{"formula": "orthorhombic Te2Cl", "sg": "#62", "xc": "r2SCAN+rVV10", "density [g/cm³]": 5.15, "energy above competing phases [meV/atom]": 14, "cohesive energy [eV/atom]": 2.44, "experimental value": "density = 5.08 g/cm³ (single crystal, X-ray density, X-ray diffraction)"}
{"formula": "hexagonal BaPb4(PO4)3(OH)", "sg": "#173", "xc": "r²SCAN", "density [g/cm³]": 6.46, "energy above competing phases [meV/atom]": 2, "cohesive energy [eV/atom]": 5.03}